DFT results

Q: What does DD-PBE0 on HSE06 geometries give for the Ga<sub>Si</sub>–Li<sub>i</sub> complex in α-quartz silica (#154) (charge +1, spin 1/2, about C1 symmetry, nucleus: Si with 4 O at 1.59 to 1.70 Å, 1.7 Å from the atom with the most spin) (remark: HSE06, which gave the structure, may spread the hole too far)?
A: The net spin on the atom (in its Voronoi cell) is -0.012 electrons.

Task: estimate the DFT-HSE06 result for La on Hf's site next to interstitial H in HfO2 (Pca21) (charge +1, spin 1/2, about C1 symmetry, nucleus: O with 1 O at 2.07 Å, 2 Hf at 2.09 to 2.11 Å and 1 La at 2.30 Å, with the most spin) (remark: a lower, rearranged state exists; the electron may be partly the host's own).
Answer: isotropic ¹⁷O hyperfine coupling a -60.3 MHz, axial ¹⁷O hyperfine coupling b (A∥ = a + 2b) -86.5 MHz, quadrupole coupling eQVzz/h of ¹⁷O -8.87 MHz, field-gradient asymmetry η 0.39, net spin on the atom (in its Voronoi cell) 0.523 electrons and net s spin on the atom (in its PAW sphere) 0.011 electrons